At the r²SCAN level, monoclinic Ca2NiSi2 in C2/m, no. 12 shows a formation enthalpy of -0.53 eV atom⁻¹.
According to r²SCAN, RuIr3O8 in Immm has a site-projected magnetic moment of Ru of 0.49 Bohr magnetons.
According to r²SCAN, Sc4MgCuGa2 in R-3m has a reflectance at 450 nm of 52 %, a reflectance at 550 nm of 52 %, a reflectance at 633 nm of 54 % and a reflectance at 650 nm of 54 %.
According to r²SCAN+rVV10, orthorhombic RbYHgTe3 in Cmcm, no. 63 has a normalized first moment of the occupied Te 5s projected density of states about the VBM of -10.73 eV, a Te 5p electron count per atom (filled states) of 4.8 and a normalized first moment of the occupied Te 5p projected density of states about the VBM of -1.96 eV.
At the r²SCAN level, orthorhombic LiCaTa2O6F in Imma, no. 74 shows an electric field gradient V_zz at Li of -0.093 ×10²¹ V/m², a Li quadrupolar asymmetry parameter η_Q of 0.21, a magnitude of the Li quadrupole coupling constant of 0.090 MHz, a highest-frequency Li NQR line of 0.045 MHz, an electric field gradient V_zz at Ca of -2.28 ×10²¹ V/m² and a Ca quadrupolar asymmetry parameter η_Q of 0.21.
According to r²SCAN+rVV10, monoclinic C12H16O3S in P21, no. 4 has a C 2p electron count per atom (filled states) of 2.9, a normalized first moment of the occupied C 2p projected density of states about the VBM of -4.85 eV, a H 1s electron count per atom (filled states) of 0.7, a normalized first moment of the occupied H 1s projected density of states about the VBM of -5.30 eV, an O 2p electron count per atom (filled states) of 4.6 and a normalized first moment of the occupied O 2p projected density of states about the VBM of -3.34 eV.
According to HSE06, monoclinic Ge3As2P in C2/m, no. 12 has a calculated energy gap of 0.99 eV.
According to r²SCAN+U, Co2FeF8 in Fmm2 has a 11 component of the elastic stiffness tensor in Voigt notation of 237 GPa, a 12 component of the elastic stiffness tensor in Voigt notation of 69.3 GPa, a 13 component of the elastic stiffness tensor in Voigt notation of 105 GPa, a 22 component of the elastic stiffness tensor in Voigt notation of 243 GPa, a 23 component of the elastic stiffness tensor in Voigt notation of 73.5 GPa and a 33 component of the elastic stiffness tensor in Voigt notation of 132 GPa.